With ωB97M-V/SMD//B3LYP-D4, we obtain for the intermediate in the aqueous cleavage of the Hf-O bond of Hf(OH)3-OTi(OH)3 (a cluster model of doped or mixed HfO2) by F⁻ (3 further explicit waters, etchant at 1 mol/L, a path on which the metal first binds the new group; at this point: with the bond whole and a new group other than water on the metal) a Hf-O Wiberg bond order (bond to the leaving group) of 0.61, an intrinsic atomic orbital charge on the central Hf of 1.72 e, an intrinsic atomic orbital charge on the leaving O of -0.77 e and a Hf-F Wiberg bond order (new bond) of 0.62.
With ωB97M-V/SMD//B3LYP-D4, we obtain for the second activated complex formed as HF acts with H3O⁺ to break the Hf–O bond of Hf(OH)F2-OHf(OH)3 (a cluster mimicking HfO2) in aqueous solution (3 further explicit waters, etchant at 1 mol/L, its parts already together, a path on which the metal first binds the new group; at this point: 2 H transfers) a Hf-O Wiberg bond order (bond to the leaving group) of 0.61, an intrinsic atomic orbital charge on the central Hf of 1.83 e and an intrinsic atomic orbital charge on the leaving O of -0.85 e.
With ωB97M-V/SMD//B3LYP-D4, we obtain for the second intermediate in the aqueous cleavage of the Hf-O bond of Hf(OH)3-OZr(OH)3 (a cluster model of doped or mixed HfO2) by H3PO4 (3 further explicit waters, etchant at 1 mol/L, a path on which the metal first binds the new group; at this point: with the bond whole and a new group other than water on the metal) a Hf-O Wiberg bond order (bond to the leaving group) of 0.24 and an intrinsic atomic orbital charge on the leaving O of -0.69 e.
With ωB97M-V/SMD//B3LYP-D4, we obtain for transition state 1 in the aqueous-phase Hf–O scission of the HfO2 model cluster Hf(OH)3-OHf(OH)3 by HF (1 further explicit water, etchant at 1 mol/L, a path on which the metal first binds the new group; at this point: Hf-F forms and H transfer) a Hf-O Wiberg bond order (bond to the leaving group) of 0.91, an intrinsic atomic orbital charge on the central Hf of 1.85 e, an intrinsic atomic orbital charge on the leaving O of -0.86 e and a Hf-F Wiberg bond order (forming bond) of 0.06.